{"formula": "amorphous multicomponent oxide with In, Ga and Zn cations in a mole ratio of 2:1:2", "case": "O atom (bonded to 1 In and 2 Zn; 2.89 Å from the defect) at an O vacancy holding one H (charge +1; as H on metal; the missing O was bonded to 2 In and 1 Zn; nearest metals In at 2.1 Å, Zn at 2.5 Å, Zn at 2.6 Å, In at 2.7 Å and Zn at 3.2 Å)", "xc": "r2SCAN meta-GGA", "remark": "not checked against measurements; a learned potential made the glass; without the cell's charged background, about 0.2 eV higher per unit of positive charge; with the core hole its sign may differ", "initial-state O 1s binding-energy shift (relative to its element's mean in the defect-free film) [eV]": 0.34, "initial-state O 1s binding-energy shift (relative to the same atom without the defect) [eV]": 0.10}
{"formula": "a-InGaO (In:Ga = 1:5)", "case": "O atom (bonded to 3 In and 1 Ga; 2.79 Å from the defect) at an O vacancy holding two H (charge 0; as two H on metals; the missing O was bonded to 1 In and 2 Ga; nearest metals Ga at 2.0 Å, In at 2.0 Å, Ga at 2.4 Å, Ga at 3.0 Å and Ga at 3.2 Å)", "xc": "r2SCAN meta-GGA", "remark": "not checked against measurements; a learned potential made the glass; with the core hole its sign may differ", "initial-state O 1s binding-energy shift (relative to its element's mean in the defect-free film) [eV]": 0.16, "initial-state O 1s binding-energy shift (relative to the same atom without the defect) [eV]": 0.05}
{"formula": "amorphous In-Ga-Zn oxide (In:Ga:Zn = 5:1:6)", "case": "O atom (bonded to 2 In and 2 Zn; 3.10 Å from the defect) at interstitial H (charge -1; as H on metal; nearest metals Zn at 1.7 Å, In at 1.9 Å, Zn at 2.2 Å, Zn at 3.3 Å and In at 3.5 Å)", "xc": "r2SCAN meta-GGA", "remark": "not checked against measurements; a learned potential made the glass; usually not the lowest form at this charge; without the cell's charged background, about 0.2 eV higher per unit of positive charge; with the core hole its sign may differ", "initial-state O 1s binding-energy shift (relative to its element's mean in the defect-free film) [eV]": 0.07, "initial-state O 1s binding-energy shift (relative to the same atom without the defect) [eV]": 0.14}
{"formula": "a-InZnO (In:Zn = 2:1)", "case": "O atom (bonded to 4 In; 3.66 Å from the defect) at an O vacancy holding two H (charge +2; as one H on metal and a hydroxyl; the missing O was bonded to 1 In and 2 Zn; nearest metals Zn at 1.7 Å, In at 2.1 Å, Zn at 2.5 Å, In at 3.4 Å and In at 3.5 Å)", "xc": "r2SCAN meta-GGA", "remark": "not checked against measurements; a learned potential made the glass; without the cell's charged background, about 0.2 eV higher per unit of positive charge; with the core hole its sign may differ", "initial-state O 1s binding-energy shift (relative to its element's mean in the defect-free film) [eV]": 0.15, "initial-state O 1s binding-energy shift (relative to the same atom without the defect) [eV]": 0.00}
{"formula": "a-GaZnO (Ga:Zn = 1:2)", "case": "O atom (bonded to 2 Ga and 1 Zn; 1.87 Å from the defect) at interstitial H (charge -1; as a hydroxyl; nearest metals Ga at 2.3 Å, Zn at 2.4 Å, Ga at 2.6 Å, Ga at 2.7 Å and Zn at 2.8 Å)", "xc": "r2SCAN meta-GGA", "remark": "not checked against measurements; a learned potential made the glass; it may ionize in a larger cell; metals trap two of the electrons, and in HSE06 such forms are almost never as stable as charge +1; without the cell's charged background, about 0.2 eV higher per unit of positive charge; with the core hole its sign may differ", "initial-state O 1s binding-energy shift (relative to its element's mean in the defect-free film) [eV]": 0.68, "initial-state O 1s binding-energy shift (relative to the same atom without the defect) [eV]": 0.15}
{"formula": "a-InZnO (In:Zn = 1:1)", "case": "O atom (bonded to 1 In and 2 Zn; 2.72 Å from the defect) at interstitial H (charge -1; as H on metal; nearest metals Zn at 1.6 Å, Zn at 1.7 Å, In at 3.3 Å, Zn at 3.5 Å and In at 3.6 Å)", "xc": "r2SCAN meta-GGA", "remark": "not checked against measurements; a learned potential made the glass; usually not the lowest form at this charge; without the cell's charged background, about 0.2 eV higher per unit of positive charge; with the core hole its sign may differ", "initial-state O 1s binding-energy shift (relative to its element's mean in the defect-free film) [eV]": -0.58, "initial-state O 1s binding-energy shift (relative to the same atom without the defect) [eV]": -0.27}
{"formula": "a-InZnO (In:Zn = 1:5)", "case": "O atom (bonded to 2 In and 2 Zn; 2.50 Å from the defect) at an O vacancy (charge +2; the missing O was bonded to 4 Zn; nearest metals Zn at 2.0 Å, Zn at 2.1 Å, Zn at 2.3 Å, Zn at 2.5 Å and Zn at 3.3 Å)", "xc": "r2SCAN meta-GGA", "remark": "not checked against measurements; a learned potential made the glass; includes a lasting rearrangement of the glass; without the cell's charged background, about 0.2 eV higher per unit of positive charge; with the core hole its sign may differ", "initial-state O 1s binding-energy shift (relative to its element's mean in the defect-free film) [eV]": 0.47, "initial-state O 1s binding-energy shift (relative to the same atom without the defect) [eV]": 0.29}
{"formula": "amorphous multicomponent oxide with In, Ga and Zn cations in a mole ratio of 1:4:1", "case": "O atom (bonded to 3 In and 1 Ga; 2.68 Å from the defect) at an O vacancy (charge 0; the missing O was bonded to 3 In and 1 Ga; nearest metals Ga at 1.6 Å, In at 1.8 Å, In at 2.6 Å, In at 2.7 Å and Ga at 3.2 Å)", "xc": "r2SCAN meta-GGA", "remark": "not checked against measurements; a learned potential made the glass; with the core hole its sign may differ", "initial-state O 1s binding-energy shift (relative to its element's mean in the defect-free film) [eV]": 1.00, "initial-state O 1s binding-energy shift (relative to the same atom without the defect) [eV]": 0.25}
{"formula": "amorphous InGaZnO4", "case": "O atom (bonded to 2 Ga and 2 Zn; 3.93 Å from the defect) at interstitial H (charge +1; as a hydroxyl; nearest metals In at 2.5 Å, Zn at 2.5 Å, Zn at 2.5 Å, Ga at 2.8 Å and Zn at 3.1 Å)", "xc": "r2SCAN meta-GGA", "remark": "not checked against measurements; a learned potential made the glass; without the cell's charged background, about 0.2 eV higher per unit of positive charge; with the core hole its sign may differ", "initial-state O 1s binding-energy shift (relative to its element's mean in the defect-free film) [eV]": 0.73, "initial-state O 1s binding-energy shift (relative to the same atom without the defect) [eV]": 0.14}
{"formula": "a-InZnO (In:Zn = 5:1)", "case": "O atom (neighbours In at 2.10 Å (which has 5 O), Zn at 2.10 Å (4 O), In at 2.11 Å (6 O), In at 2.40 Å (6 O); 3.01 Å from the defect) at an O vacancy holding one H (charge +1; as H on metal; the missing O was bonded to 4 In; nearest metals In at 2.0 Å, In at 2.4 Å, In at 2.5 Å, In at 2.7 Å and Zn at 3.1 Å)", "xc": "r2SCAN meta-GGA", "remark": "not checked against measurements; a learned potential made the glass; without the cell's charged background, about 0.2 eV higher per unit of positive charge; with the core hole its sign may differ", "initial-state O 1s binding-energy shift (relative to its element's mean in the defect-free film) [eV]": 0.30, "initial-state O 1s binding-energy shift (relative to the same atom without the defect) [eV]": 0.45}
{"formula": "a-InGaO (In:Ga = 2:1)", "case": "O atom (bonded to 2 In and 1 Ga; 2.94 Å from the defect) at an O vacancy holding one H (charge -1; as H on metal; the missing O was bonded to 4 In; nearest metals In at 2.0 Å, In at 2.2 Å, In at 2.4 Å, In at 2.6 Å and Ga at 3.4 Å)", "xc": "r2SCAN meta-GGA", "remark": "not checked against measurements; a learned potential made the glass; it may ionize in a larger cell; metals trap two of the electrons, and in HSE06 such forms are almost never as stable as charge +1; includes a lasting rearrangement of the glass; without the cell's charged background, about 0.2 eV higher per unit of positive charge; with the core hole its sign may differ", "initial-state O 1s binding-energy shift (relative to its element's mean in the defect-free film) [eV]": -0.30, "initial-state O 1s binding-energy shift (relative to the same atom without the defect) [eV]": 0.06}
{"formula": "amorphous multicomponent oxide with In, Ga and Zn cations in a mole ratio of 1:3:2", "case": "O atom (bonded to 2 Ga and 1 Zn; 2.61 Å from the defect) at interstitial H (charge -1; as a hydroxyl; nearest metals Ga at 2.3 Å, Zn at 2.4 Å, Zn at 2.7 Å, In at 2.8 Å and Ga at 2.8 Å)", "xc": "r2SCAN meta-GGA", "remark": "not checked against measurements; a learned potential made the glass; metals trap two of the electrons, and in HSE06 such forms are almost never as stable as charge +1; includes a lasting rearrangement of the glass; without the cell's charged background, about 0.2 eV higher per unit of positive charge; with the core hole its sign may differ", "initial-state O 1s binding-energy shift (relative to its element's mean in the defect-free film) [eV]": 0.09, "initial-state O 1s binding-energy shift (relative to the same atom without the defect) [eV]": 0.11}
{"formula": "a-InGaO (In:Ga = 1:2)", "case": "O atom (bonded to 3 Ga; 2.82 Å from the defect) at an O vacancy holding one H (charge -1; as H on metal; the missing O was bonded to 3 Ga; nearest metals Ga at 2.0 Å, Ga at 2.0 Å, Ga at 2.6 Å, In at 3.2 Å and Ga at 3.3 Å)", "xc": "r2SCAN meta-GGA", "remark": "not checked against measurements; a learned potential made the glass; metals trap two of the electrons, and in HSE06 such forms are almost never as stable as charge +1; without the cell's charged background, about 0.2 eV higher per unit of positive charge; with the core hole its sign may differ", "initial-state O 1s binding-energy shift (relative to its element's mean in the defect-free film) [eV]": -0.05, "initial-state O 1s binding-energy shift (relative to the same atom without the defect) [eV]": -0.22}
{"formula": "a-GaZnO (Ga:Zn = 1:5)", "case": "O atom (bonded to 4 Zn; 3.15 Å from the defect) at an O vacancy holding one H (charge -1; as H on metal; the missing O was bonded to 1 Ga and 3 Zn; nearest metals Ga at 1.7 Å, Zn at 1.8 Å, Zn at 2.3 Å, Zn at 2.6 Å and Zn at 3.1 Å)", "xc": "r2SCAN meta-GGA", "remark": "not checked against measurements; a learned potential made the glass; it may ionize in a larger cell; metals trap two of the electrons, and in HSE06 such forms are almost never as stable as charge +1; without the cell's charged background, about 0.2 eV higher per unit of positive charge; with the core hole its sign may differ", "initial-state O 1s binding-energy shift (relative to its element's mean in the defect-free film) [eV]": -0.05, "initial-state O 1s binding-energy shift (relative to the same atom without the defect) [eV]": -0.05}
{"formula": "a-InZnO (In:Zn = 1:3)", "case": "O atom (bonded to 1 In and 3 Zn; 2.90 Å from the defect) at an O vacancy holding one H (charge +1; as H on metal; the missing O was bonded to 1 In and 3 Zn; nearest metals Zn at 2.0 Å, Zn at 2.1 Å, In at 2.4 Å, Zn at 2.8 Å and Zn at 3.4 Å)", "xc": "r2SCAN meta-GGA", "remark": "not checked against measurements; a learned potential made the glass; without the cell's charged background, about 0.2 eV higher per unit of positive charge; with the core hole its sign may differ", "initial-state O 1s binding-energy shift (relative to its element's mean in the defect-free film) [eV]": -0.06, "initial-state O 1s binding-energy shift (relative to the same atom without the defect) [eV]": -0.06}
{"formula": "amorphous form of Ga₂O₃", "case": "O atom (bonded to 3 Ga; 3.51 Å from the defect) at an O vacancy (charge +2; the missing O was bonded to 3 Ga; nearest metals Ga at 2.1 Å, Ga at 2.2 Å, Ga at 3.0 Å, Ga at 3.1 Å and Ga at 3.3 Å)", "xc": "r2SCAN meta-GGA", "remark": "not checked against measurements; a learned potential made the glass; without the cell's charged background, about 0.2 eV higher per unit of positive charge; with the core hole its sign may differ", "initial-state O 1s binding-energy shift (relative to its element's mean in the defect-free film) [eV]": 0.66, "initial-state O 1s binding-energy shift (relative to the same atom without the defect) [eV]": 0.42}